First-principles data

Within HISS, an interstitial N2 molecule in amorphous Ga-Zn oxide (Ga:Zn = 1:5) (at a site beside a void where it rests at charge 0 as an N2 molecule, with N bonded to no metal, and N bonded to Zn at 2.44 Å, Fermi level at the conduction band minimum, against N2 gas) (remark: a learned potential made the glass; not checked against measurements; without dispersion; one site in one model) is found to have a formation energy of the defect in the 0 charge state of 1.39 eV.

Within LAK on r²SCAN geometries, an O atom (bonded to 1 Ga and 2 Zn; to 1 In, 1 Ga and 1 Zn without the defect; 2.75 Å from the defect) at an O vacancy holding one H (charge -1; as H on metal; the missing O was bonded to 2 In and 2 Zn; nearest metals Zn at 1.8 Å, In at 1.9 Å, In at 1.9 Å, Zn at 2.5 Å and Zn at 3.1 Å) in amorphous In-Ga-Zn-O (In:Ga:Zn = 5:1:6) (remark: such values missed their lab check; a learned potential made the glass; the structure isn't a minimum in HSE06; metals trap two of the electrons, and in HSE06 such forms are almost never as stable as charge +1) is found to have a NQCC C_Q for ¹⁷O of 2.27 MHz.

A Cr<sub>Zr</sub> center in monoclinic ZrO<sub>2</sub> (P2<sub>1</sub>/c, #14) (charge -2, spin 2, about C1 symmetry, nucleus: Zr with 7 O at 2.05 to 2.32 Å, 3.52 Å from the atom with the most spin) was studied in r²SCAN on HSE06 geometries (remark: hardly checked against measurements for such a metal; the isotropic part is numerically unsure by about 3 MHz; the isotropic part lacks core polarization; in a test radical the isotropic part was over 25% off the all-electron value), where its a<sub>iso</sub>(⁹¹Zr) equals -0.70 MHz.

An O atom (neighbours Ga at 1.85 Å (which has 4 O), Ga at 1.87 Å (5 O), Ga at 1.93 Å (5 O)) in a-In-Ga-O (cation ratio In:Ga = 1:5) (non-defective cell, melt-quench realization 3, spectrum broadened by 1 eV, photon energies calibrated using the experimental ZnO peak) was studied in LAK with a full core hole on r²SCAN geometries (remark: not checked against measurements; a learned potential made the glass), where its O K-edge XANES peak height (absolute cross section, peak 1 of 2) equals 0.95 Mb and its O K-edge XAS peak cross-section (peak 2 of 2) equals 1.11 Mb.

An In atom (bonded to 5 O; 3.64 Å from the defect) at an O vacancy (charge +2; the missing O was bonded to 3 In and 1 Ga; nearest metals In at 2.0 Å, In at 2.1 Å, Ga at 2.3 Å, In at 2.5 Å and Ga at 3.3 Å) in amorphous In-Ga oxide (In:Ga = 1:1) was studied in HSE06 on r²SCAN geometries (remark: such values missed their lab check, which had only other elements; a learned potential made the glass), where its ¹¹⁵In nuclear quadrupole coupling constant (C_Q) equals -184 MHz.

Within rev-vdW-DF2, WOCl<sub>4</sub>* → WCl<sub>4</sub>* + O* on H-precovered, Si-terminated tetragonal WSi<sub>2</sub>(112) (7.2 H/nm²) (1.24 nm² of surface per periodic cell) (remark: this method missed its lab check on clean surfaces' barriers; the layer rearranges into a higher form than its reference, and a lower one may exist; the clean surface was searched harder than the layer; DFT didn't follow the whole path; it binds differently on the clean surface) is found to have a transition-state energy relative to that on the clean surface, both referenced to the gas phase of 1.14 eV.

Within r²SCAN, P substituting for Ga at the As core of a 30° Shockley partial in GaAs (F-43m, #216) (Burgers vector 1/6⟨112⟩, line along ⟨110⟩, glide plane (111), core structure: glide set, with its core atoms paired along the line, one defect per 16.0 Å of line) is found to have a nearest-neighbor distance of P in bulk, q = +2 of 2.39 Å and a Löwdin atomic charge on P in the bulk (q = +2) of 0.32 e.

One impact of a neutral 50 eV Ar atom on Mo(110) surface with θ_O = 0.5 ML in threefold hollow sites and (2×1) order (incident at 30° from the normal, on a line that passes 0.18 Å from Mo at the top and 1.82 Å from O 1.1 Å above the top, slab at 0 K) was studied in r²SCAN+rVV10 on r²SCAN geometries (remark: not checked against measurements; one trajectory, not a mean), where its residual energy change ΔE (relaxed slab and departed species at rest minus unperturbed slab and free projectile) equals 0.43 eV.

Within r²SCAN, an O atom (bonded to 1 In, 1 Ga and 1 Zn; 2.79 Å from the defect) at interstitial H (charge -1; as H on metal; nearest metals Ga at 1.6 Å, In at 2.6 Å, Ga at 2.7 Å, Zn at 2.7 Å and Ga at 2.8 Å) in amorphous In-Ga-Zn-O (In:Ga:Zn = 2:1:1) (remark: not checked against measurements; a learned potential made the glass; usually not the lowest form at this charge; without the cell's charged background, about 0.2 eV higher per unit of positive charge; with the core hole its sign may differ) is found to have an initial-state O 1s core-level shift (CLS) from the mean O binding energy in the defect-free film of -0.31 eV and an initial-state O 1s core-level binding energy shift relative to the same atom in the defect-free structure of -0.22 eV.

Within RPBE//r²SCAN+rVV10, the reaction In(OH)3* → In vacancy + In(OH)3(g) at a top In atom (originally bonded to 3 O and 3 F) on fluorine-terminated bixbyite-type In<sub>2</sub>O<sub>3</sub>(111) with a F surface density of 3.4 nm⁻² (simulation cell with a 1.78 nm² cross-section parallel to the surface) (remark: not checked against measurements) is found to have an E<sub>des</sub> of the etch product of 3.95 eV.

The Sr<sub>Hf</sub>–H<sub>i</sub> center in monoclinic HfO<sub>2</sub> (charge 0, spin 1/2, about C1 symmetry, nucleus: Sr with 7 O at 2.30 to 2.49 Å and 1 H at 2.75 Å, part of the defect, 2.36 Å from the atom with the most spin) was studied in r²SCAN on HSE06 geometries (remark: this charge is never the stable one; the sign means little, as η is near 1), where its C<sub>Q</sub>(⁸⁷Sr) equals -80.3 MHz.

the reaction Co(CH3N(CH2)CH2CH2N(CH3)CH3)* → Co* + CH3N(CH2)CH2CH2N(CH3)CH3* on Al/Co-terminated CoAl(110) precovered with 4.4 AlCl per nm² (0.91 nm² of surface per periodic cell) was studied in r²SCAN+rVV10//rev-vdW-DF2 (remark: the same calculation in rev-vdW-DF2 missed its lab check on clean surfaces' barriers; the energy of spin polarization is rev-vdW-DF2's; a lower path may have been missed; DFT didn't follow the whole path; the slab's lower magnetic state isn't used), where its intrinsic activation energy of the surface step, from the adsorbed reactant equals 1.41 eV and its reverse E<sub>a</sub> relative to isolated adsorbed products equals 0.93 eV.

Within GGA-PBEsol, the antipolar Pbca phase of Hf<sub>0.25</sub>Zr<sub>0.75</sub>O<sub>2</sub> with 6.25% Ti substitution on the cation sublattice (zero external stress, random alloy modelled by one Zr<sub>23</sub>Hf<sub>7</sub>Ti<sub>2</sub>O<sub>64</sub> SQS) (remark: not checked against measurements) is found to have a ΔE relative to the polar Pca2_1 phase of -9.6 meV per formula unit.

Within optB86b-vdW on r²SCAN geometries, vacancy-mediated Hf diffusion in NiAl (Pm-3m, #221) (Hf substituting for Ni together with an Ni vacancy as the initial state, whose lowest-energy solute-vacancy complex places Hf on an Al site) (remark: not checked against measurements; an upper bound; activation energies built on it missed their lab check) is found to have a migration energy for three-dimensional diffusion of 2.47 eV and a peak energy of the highest impurity–vacancy exchange step, measured from the most strongly bound impurity–vacancy pair of 1.08 eV.

Within optB88-vdW//rev-vdW-DF2, Ni(EtCp)2 adsorbed on Ni/Si-terminated NiSi(111) precovered with 1.3 (EtCp) per nm² (1.54 nm² of surface per periodic cell) (remark: the same calculation in rev-vdW-DF2 missed its lab check on clean surfaces) is found to have a chemisorption or physisorption energy (negative if bound) of -2.28 eV and an E<sub>ads</sub> − E<sub>ads</sub>(clean surface), positive if weaker of -0.07 eV.

Within r²SCAN+rVV10 on rev-vdW-DF2 geometries, an ordered monolayer of the amine C4H11N (R-NH2 → RNH2*, R = butyl) on bare Al(111) surface (molecules packed at 4.15 per nm², 2 to a cell) (remark: this kind of calculation missed its lab check; such changes were mostly too negative; a thicker slab binds a little more weakly; its size may be too small, as electrons may leak into the layer) is found to have a ΔWF upon coating of -2.64 eV.

Interstitial N in TaSi2 (P6222) (under 1 bar of N2, if no compound forms) was studied in RPBE on rescaled r²SCAN geometries (remark: not checked against measurements), where its log10 of the nitrogen solubility (atoms per host atom) at 100 °C equals -34.1, its log10 of the nitrogen solubility (atoms per host atom) at 400 °C equals -21.0 and its log10 of the nitrogen solubility (atoms per host atom) at 800 °C equals -14.9.

Within r²SCAN molecular dynamics, one impact of a neutral 50 eV Ar atom on (100)-oriented silicon with 13.5 × 10¹⁴ fluorine atoms/cm² added to its bare p(2×2) asymmetric-dimer surface (at normal incidence onto a 0 K slab, aimed 0.1 Å from the highest Si, flight line 1.30 Å from F (height 0.8 Å above the top) and 1.50 Å from F (height 0.6 Å above the top)) (remark: not checked against measurements; the slab is thin for this impact; one trajectory, not a mean) is found to have a N<sub>broken</sub>, slab bonds still broken between remaining atoms after relaxing of 16 and a bond formation count in the slab between the remaining atoms, after relaxing of 15.

Within r²SCAN, an O<sub>Ge</sub> center in diamond-cubic Ge (Fd-3m, #227) (at the measured lattice, charge -1, C2v symmetry, local vibrational mode: the highest of 2, an asymmetric Ge-O-Ge stretch) is found to have a fraction of the mode's kinetic energy localized on the defect's O atom of 0.91, a mode KE fraction on one Ge at 1.83 Å from defect O (higher of 2 values) of 0.05, a kinetic energy fraction of the mode localized on the smaller contributor of the 2 Ge neighbors at 1.83 Å from the defect O of 0.05 and an angular deviation from ⟨110⟩ of the motion of the oxygen atom in the defect of 0 °.

Within GGA-PBEsol, polar orthorhombic (Pca21) Hf0.75Zr0.25O2 with Ti on 6.25% of the cation sites (stress-free, one quasi-random Hf23Zr7Ti2O64 cell, uniform polarization reversal through the tetragonal structure) (remark: not checked against measurements) is found to have a ΔE<sub>sw</sub> (switching barrier) of 64.4 meV per formula unit, an end-point energy difference of the switching path (final minus initial) at fixed dopant arrangement of 1.4 meV per formula unit and a switched charge density along c divided by two (P<sub>s</sub>) of 54.6 μC cm⁻².

Within HSE06-D3(BJ)//r²SCAN+rVV10, the etch step (*N)(*O)2Si(NH2) + HF(g) → (*N)(*O)SiF(NH2) + *OH (HF breaking the Si-O back bond) on non-crystalline Si<sub>2</sub>N<sub>2</sub>O with functional groups at areal densities of 1.7 nm⁻² (NH<sub>2</sub>), 3.4 nm⁻² (OH) and 3.4 nm⁻² (NH) (at the Si atom initially bonded to two O (1.63, 1.64 Å) and two N (1.71, 1.72 Å), 1.63 Å bond cleaved, 1.18 nm² surface cell) (remark: r2SCAN+rVV10 missed its lab check on barriers; its edge-sharing tetrahedra may be unusually reactive; one patch of a glass that a learned potential made; one site of one small amorphous model; the surface is metastable, as it has a lower form) is found to have an energy barrier from the adsorbed reactants to the transition state of 1.15 eV, an E(TS) − E(separated reactants) of 0.23 eV and an E<sub>a</sub> (reverse) of 0.45 eV.

gaseous Hdmpd (name: 2,4-dimethyl-1,3-pentadiene) was studied in binary-encounter-Bethe (BEB) theory on G0W0 levels//ωB97X-D3(BJ) (remark: not checked against measurements), where its k<sub>iz</sub> (Maxwellian, T<sub>e</sub> = 2 eV) equals 5.4e-16 m³/s, its k<sub>iz</sub> (Maxwellian, T<sub>e</sub> = 3 eV) equals 4.1e-15 m³/s, its k<sub>iz</sub> (Maxwellian, T<sub>e</sub> = 5 eV) equals 2.6e-14 m³/s and its k<sub>iz</sub> (Maxwellian, T<sub>e</sub> = 10 eV) equals 1.3e-13 m³/s.

Within harmonic transition-state theory on rev-vdW-DF2, the reaction Hf(HBr)(NH)Br* → Hf(NH)Br* + HBr* on Hf/N-terminated HfN(100) (remark: this method missed its lab check on barriers; freeing the products takes more than this barrier; a reactant or product has no intact minimum; further bonds break past the saddle) is found to have a log10 of the rate constant of the forward reaction in s⁻¹ at 200 °C of 10.9, a log10 of the rate constant of the forward reaction in s⁻¹ at 300 °C of 11.1 and a log10 of the rate constant of the forward reaction in s⁻¹ at 400 °C of 11.3.

A Cr<sub>B</sub> center in zincblende BP (F-43m, #216) ([defect] = 1×10²⁰ cm⁻³, q = -1, ignoring scattering from mobile carriers) was studied in HSE06 (partly with r²SCAN force constants) + T-matrix and Boltzmann transport (remark: the same calculation in r2SCAN missed its lab check on dopants that give free carriers; from a small supercell, whose images affect the defect strongly), where its average inverse phonon lifetime due to defects at 1.5 THz equals 0.16 ns⁻¹, its average inverse phonon lifetime due to defects at 2 THz equals 0.53 ns⁻¹, its average inverse phonon lifetime due to defects at 3 THz equals 3.5 ns⁻¹, its average inverse phonon lifetime due to defects at 4 THz equals 21 ns⁻¹, its average inverse phonon lifetime due to defects at 6 THz equals 210 ns⁻¹ and its average inverse phonon lifetime due to defects at 8 THz equals 170 ns⁻¹.

Within r²SCAN, a Zn atom (bonded to 4 O; 3.28 Å from the defect) at an O vacancy (charge +2; the missing O was bonded to 2 Ga and 2 Zn; nearest metals Zn at 2.1 Å, Ga at 2.5 Å, Zn at 2.5 Å, Ga at 3.3 Å and Ga at 3.3 Å) in amorphous In-Ga-Zn-O (In:Ga:Zn = 1:3:6) (remark: such values missed their lab check; a learned potential made the glass; includes a lasting rearrangement of the glass) is found to have a ⁶⁷Zn quadrupole coupling C_Q (eQV_zz/h) of 25.4 MHz and an asymmetry η<sub>Q</sub> of the quadrupole coupling tensor of 0.81.

cubic ZnS (F-43m) doped with I on 3.12% of the S sites (8.0×10²⁰ cm⁻³) (periodically repeated neutral dopants, lattice constants fixed at the undoped r2SCAN values, no SOC) was studied in LAK on r²SCAN geometries (remark: not checked against measurements), where its band velocity at the Fermi surface normalized to the undoped band's (corrected for the dopant array's band folding) equals 1, its Bloch character of the unfolded band at the Fermi energy equals 80 %, its relative I weight in the band's Fermi-surface states equals 0.4 % and its pre-doping band weight on the replaced atom at E<sub>F</sub> equals 1.7 %.

Within B2GP-PLYP-D3(BJ)//ωB97X-D3(BJ), the gas-phase dissociative electron attachment e⁻ + BMe2(dmae) → BMe(dmae) + CH3⁻ (dmae: 2-dimethylaminoethoxo) (remark: not checked against measurements) is found to have a 0 K thermochemical limit for the reaction of 4.07 eV.

A Ga atom (neighbours O at 1.81, 1.85 and 1.93 Å; H at 1.66 Å; nearest metal In at 3.16 Å; 1.66 Å from the defect) at an O vacancy holding one H (charge +1; as H on metal; the missing O was bonded to 2 In, 1 Ga and 1 Zn; nearest metals Ga at 1.9 Å, Zn at 2.1 Å, In at 2.3 Å, In at 2.7 Å and In at 3.2 Å) in amorphous In-Ga-Zn-O (In:Ga:Zn = 3:2:1) was studied in LAK on r²SCAN geometries (remark: such values missed their lab check; a learned potential made the glass), where its ⁷¹Ga quadrupolar coupling constant C_Q equals -17.6 MHz and its asymmetry η<sub>Q</sub> of the quadrupole coupling tensor equals 0.75.

Within HSE, defect complex of C_O and H near the interface of amorphous Al<sub>2</sub>O<sub>3</sub> on amorphous In<sub>3</sub>GaZn<sub>2</sub>O<sub>8</sub> (0.3 Å from interface 1 on the amorphous Al<sub>2</sub>O<sub>3</sub> side) (remark: one site in one model; a metastable level; the glass itself may hold the carrier; this method missed its lab check) is found to have a trap energy E<sub>T</sub> − E<sub>V</sub> for the 0/-1 transition, with respect to the a-In<sub>3</sub>GaZn<sub>2</sub>O<sub>8</sub> valence band of 1.72 eV.

Within PBEsol on r²SCAN geometries, Na on Zr's site in amorphous Zr41Si11N48 (mean over sites) (remark: not checked against measurements; a learned potential made the glass; other atoms move most in some hops; some hops don't start from their lowest state; some hops differ from the host atom's; sites were chosen for an easy hop of the host's atom) is found to have a Q − Q<sub>self</sub> for the vacancy hop, with Zr as the self-diffusing atom (barrier difference less binding) of -1.31 eV.

Within HSE, an O vacancy near the polar 4H-SiC/SiO<sub>2</sub> interfaces (model 3) (0.6 Å into the amorphous SiO2 from interface 2, the C face, (000-1), of 4H-SiC against SiO2, at a site bonded to 1 C + 1 Si) (remark: one site in one model; one charge is only metastable; not converged with the cell's size; this method missed its lab check) is found to have a trap energy E<sub>T</sub> − E<sub>V</sub> for the +2/0 transition, with respect to the a-SiO<sub>2</sub> valence band of 1.63 eV, an E<sub>C</sub> − E<sub>t</sub> (+2/0, a-SiO<sub>2</sub>) of 5.84 eV, a Fermi level above the 4H-SiC VBM at which charge states +1 and 0 have equal formation energy of -1.67 eV, a +1/0 transition level below the CBM of 4H-SiC of 4.80 eV, a trap energy E<sub>T</sub> − E<sub>V</sub> for the +1/0 transition, with respect to the a-SiO<sub>2</sub> valence band of 0.95 eV and an E<sub>C</sub> − E<sub>t</sub> (+1/0, a-SiO<sub>2</sub>) of 6.52 eV.

An In atom (bonded to 5 O; to 6 O without the defect; 2.94 Å from the defect) at an O vacancy holding two H (charge +2; as one H on metal and a hydroxyl; the missing O was bonded to 2 In and 1 Ga; nearest metals Ga at 1.7 Å, In at 2.3 Å, In at 2.9 Å, In at 3.3 Å and Zn at 3.4 Å) in amorphous In-Ga-Zn-O (In:Ga:Zn = 3:1:1) was studied in LAK on r²SCAN geometries (remark: such values missed their lab check, which had only other elements; a learned potential made the glass; includes a lasting rearrangement of the glass; the sign means little, as η is near 1), where its ¹¹⁵In nuclear quadrupole coupling constant (C_Q) equals 182 MHz.